DFT results

Calculations on monoclinic ordered K0.5Li0.5Ge2SiP3 (Pm, no. 6) with HSE yield a calculated band gap of 2.03 eV.
With an optimally tuned hybrid with spin-orbit coupling, we obtain for trigonal LiThSnP3 (P-3m1, no. 164) a calculated band gap of 0.79 eV.
Calculations on Zn2GaF7 (P-1) with HSE yield a calculated band gap of 6.61 eV.
Calculations on hexagonal CuScHf2N4 (P63/mmc, no. 194) with HSE yield a calculated band gap of 1.90 eV.
Calculations on orthorhombic Cs6Li5AlAs2Te2Se2 (Ibam, no. 72) with r2SCAN+rVV10 yield a calculated band gap of 1.89 eV.
With HSE, we obtain for tetragonal CuAlSiTe4 (I-4, no. 82) a calculated band gap of 1.10 eV.
With r2SCAN+U, we obtain for monoclinic ZnNi12O6(OH)8F6 (C2/m, no. 12) a calculated band gap of 3.24 eV.
Calculations on monoclinic Ba3BiAs (P21/c, no. 14) with r2SCAN+rVV10 yield a calculated band gap of 0.77 eV.
Calculations on tetragonal Cd14TiSe16 (P-421m, no. 113) with HSE yield a calculated band gap of 1.65 eV.
Calculations on orthorhombic Ba3O2(O2) (Cmcm, no. 63) with HSE yield a calculated band gap of 3.16 eV.
With r2SCAN+rVV10, we obtain for rock salt MgS (Fm-3m, no. 225) a calculated band gap of 3.44 eV.
With DD-r2SCANH with spin-orbit coupling, we obtain for monoclinic CuAlSi2N4 (Pc, no. 7) a calculated band gap of 4.43 eV.
Calculations on orthorhombic MgBe3Te4 (Pmn21, no. 31) with HSE yield a calculated band gap of 3.03 eV.
Calculations on monoclinic ordered Cs0.5Li0.5CuSi2O6 (C2/m, no. 12) with r2SCAN+U yield a calculated band gap of 1.36 eV.
With HSE, we obtain for orthorhombic TbAgSe2 (Pnma, no. 62) (remark: 4f levels left out) a calculated band gap of 2.68 eV.
With HSE, we obtain for SrSc2O4 (Cmcm) a calculated band gap of 4.49 eV.
With HSE, we obtain for orthorhombic SrCa2SnTe4 (Fmm2, no. 42) a calculated band gap of 1.41 eV.
Calculations on Sr4Sm4Ga3AlO16 (P-1) with HSE (remark: 4f levels left out) yield a calculated band gap of 5.54 eV.
Calculations on triclinic Na2Sn3O7 (P-1, no. 2) with G0W0 with spin-orbit coupling yield a calculated band gap of 4.75 eV.
Calculations on Cd7Zn24AlPTe31 (R3m) with HSEsol yield a calculated band gap of 2.00 eV.
With r²SCAN, we obtain for monoclinic LiAgZnSiO4 (Pc, no. 7) a calculated band gap of 1.89 eV.
Calculations on KLiBa2B12Se2 (Imm2) with HSE yield a calculated band gap of 0.00 eV.
Calculations on tetragonal Sm3Si6N11 (P4bm, no. 100) with r²SCAN (remark: 4f levels left out) yield a calculated band gap of 3.44 eV.
With HSE, we obtain for tetragonal Cs2CaH2F2 (I4/mmm, no. 139) a calculated band gap of 4.59 eV.
Calculations on Li6Ba8Zn2NF23 (I4/mmm) with HSE yield a calculated band gap of 4.32 eV.
With HSE, we obtain for monoclinic Ba2VSe4 (P21/m, no. 11) a calculated band gap of 1.68 eV.
Calculations on monoclinic Lu2Ti3O7S2 (P21/m, no. 11) with HSE yield a calculated band gap of 1.87 eV.
With HSEsol, we obtain for trigonal Ba23HgSb8(BO3)8 (P3m1, no. 156) a calculated band gap of 0.62 eV.
With DD-RSH-CAM with spin-orbit coupling, we obtain for orthorhombic LiSr4AgAs2Te2 (Pmmn, no. 59) a calculated band gap of 1.69 eV.
With HSE, we obtain for rhombohedral Ag24(AsO4)7(PO4) (R3, no. 146) a calculated band gap of 1.48 eV.
With HSE, we obtain for triclinic GdLu7Mo11O44(SO4) (P1, no. 1) a calculated band gap of 5.35 eV.
Experimentally, Ga2Te3 (sphalerite type, F-43m) has a band gap of 1.1 eV. With HSE, we obtain for monoclinic Ga2Te3 (Cc, no. 9) a calculated band gap of 1.35 eV.